DFT results

| Formula | Case | Functional | Remark | log10(reaction probability per collision from the gas) at 300 °C, site blocking by the layer ignored |
|---|---|---|---|---|
| the reaction Ru(cymene)(tmm)* → Ru(cyclo[C(C(CH3)2)CHCHC(CH3)CHCH])(tmm)* + H* on Ru(0001) precovered with 1.9 tmm per nm² | 1.59 nm² cell, cymene: p-cymene, tmm: trimethylenemethane | harmonic transition-state theory on r²SCAN+rVV10//rev-vdW-DF2 | the same calculation in rev-vdW-DF2 missed its lab check on clean surfaces' barriers; the barrier may be too high, as the path starts above the reactants' lowest state; any barrier to entering the layer is left out; may be too fast, as any rise to the separated fragments isn't counted | -0.6 |